Calculations on BNbO4 (F-43m) with PBEsol yield a bulk modulus of 133 GPa. Calculations on La2TaNbO8 (P2) with r2SCAN yield a lattice constant a of 5.311 Å, a lattice constant b of 5.710 Å and a lattice constant c of 5.487 Å. Calculations on the (001) surface of TiPt2Zn2 (C2/m) (4.4 Å film) with r2SCAN yield a density of states within about 0.2 eV of the Fermi level of 0.570 states/eV per atom. With r²SCAN+SOC, we obtain for Sc2Pd2Ag (P4/mbm) a density of states within about 0.4 eV of the Fermi level of 0.672 states/eV per atom. With r²SCAN-L, we obtain for Ca2ScSbO6 (Fm-3m) a formation energy of -2.76 eV per atom. Calculations on Hf5NbFe4 (P4/mmm) with PBEsol yield a lattice constant a of 3.110 Å, a lattice constant c of 16.31 Å, a density of 12.72 g/cm³, a mean distance to the nearest neighbour of 2.713 Å and a shortest distance between two atoms of 2.684 Å. Calculations on fluorite-type platinum dialuminide with TM yield a density of states within about 0.4 eV of the Fermi level of 0.392 states/eV per atom. With mBEEF, we obtain for MgGeSbAs (I2_12_12_1) a mean electron effective mass of 0.09 electron masses. Calculations on the (110) face of CoPtCu (I4mm) (thickness t = 11.3 Å) with PBEsol+DMFT yield a largest lasting moment of a d shell in the paramagnet of 1.697 μB, a largest instantaneous moment of a d shell of 1.907 μB and a mass enhancement of the quasiparticles of 4.822. Calculations on the (100) surface of InGa4P2As3 (I-4m2) (4.0 Å film) with HSE06 yield a mean distance to the nearest neighbour of 2.376 Å, a distance between the film's outermost nuclei of 2.779 Å and a shortest distance between two atoms of 2.290 Å. With r2SCAN, we obtain for the (110) face of TiNb2Mo (Fm-3m) (thickness t = 6.8 Å) a density of states within about 0.2 eV of the Fermi level of 1.368 states/eV per atom. With PBEsol, we obtain for the neutral point defect Cu_Au in LaAuCu4 (F-43m) (24-atom supercell, referenced to the pure elements) a formation energy of 1.05 eV. Calculations on HfZrTiNi4As3P (Pm) with LDA (remark: doubtful: the average over energy may be far from the value at the Fermi level itself, and can even change the other way) yield a density of states within about 0.4 eV of the Fermi level of 0.418 states/eV per atom. Calculations on the point defect Mn_Ti (site 1 of 4) in Ti8CN4 (P-4m2) (site fraction 1/16) with PBEsol yield a density of states within about 0.4 eV of the Fermi level of 0.582 states/eV per atom, a spin polarisation near the Fermi level of 2.20 %, a net spin moment of the cell of 1.485 μB and a largest spin moment on one atom of 1.425 μB. With HSE06, we obtain for the (11-20) face of SrHfP2 (R3m) (thickness t = 11.5 Å) an ionization potential of 3.59 eV. Calculations on LiTcF6 (Fm-3m) with r²SCAN+rVV10 yield a density of states within about 0.4 eV of the Fermi level of 0.993 states/eV per atom.